[HSE06 with independent particles] NaLaPt2O6 (#11), wavelength: 288: HSE06 absorption coefficient at 288 nm = 26.66 per μm, HSE06 high-frequency dielectric constant in the independent-particle approximation = 5.62, Vd (HSE06 bands) = 13.6